Computed values

r²SCAN run on MoPd₇ (#12), (31-2) slab finished: E_surf = 1.70 J/m2
r2SCAN+rVV10 run on BiIn₃S₆ (#11), (20-1) slab finished: E_surf = 0.54 J/m2
r²SCAN run on O₆SnSrTe (#149), (0001) slab finished: E_surf = 0.90 J/m2
r2SCAN+rVV10 run on Ba₃Bi₂N₂Sr₃ (#194), (21-30) slab (remark: may be polar) finished: E_surf = 0.80 J/m2